formula & symmetry & system & method & remark & result \\
\hline
CS2 & Cmce & - & r²SCAN+D4 & - & computed band gap 3.29 eV \\
SrCaZnS$_3$ & No. 63 & - & PET-MAD-S 1.6 (machine-learned potential) & - & volume 23.3 Å³ per atom \\
bcc sulfur(VI) fluoride & No. 229 & - & GW (G0W0@HSE06) & - & computed band gap 13.38 eV \\
Na$_2$SiS$_3$ & No. 12 & - & PET-MAD-S 1.6 (machine-learned potential) & - & lowest optical phonon at the zone centre (negative if imaginary) -25.36 cm⁻¹ \\
ScNbMnFe & P-43m & - & DFT (r2SCAN) & - & net moment 0.48 μB per atom \\
La$_2$ScInO$_6$ & No. 14 & pressure: 3 GPa & evGW0@r²SCAN & - & computed band gap 5.93 eV \\
rock-salt lutetium monobismuthide & No. 225 & -1.5% axial strain in the [001] direction & rev-vdW-DF2 & doubtful: the pseudopotential, basis or grid may have caused an error; without LO-TO splitting & top optical phonon 132 cm⁻¹ \\
Ba$_3$Tb$_2$O$_5$Cl$_2$ & No. 139 & +1.2% equibiaxial strain in (110) & DFT-PBEsol & - & volume 20.3 Å³ per atom \\